First-principles data

Within our DFT code (r²SCAN), Cu2O doped to 10^15 cm⁻³ with nitrogen and grown at 600 °C with the anion chemical potential a fraction 1 of the way from the anion-poor to the anion-rich limit is found to have a log10 of the compensating charge per cm³ of 13.69.
Within our DFT code (r²SCAN), WSe2 doped to 10^20.55 cm⁻³ with niobium and grown at 1100 °C with the anion chemical potential a fraction 0.52 of the way from the anion-poor to the anion-rich limit (remark: an upper limit) is found to have a log10 of the compensating charge per cm³ of 12.
WS2, doped with 10^20.34 cm⁻³ Nb, grown at 650 °C with anion share 0.85 was studied in VASP (PBEsol with hybrid band edges) (remark: an upper limit), where its log10 of the compensating charge per cm³ equals 12.
Ge, doped with 10^20 cm⁻³ Ga, grown at 800 °C was studied in HSE (25% exact exchange in Si, 33% in Ge) defect energies in mass action (remark: an upper limit), where its log10 of the compensating charge per cm³ equals 12.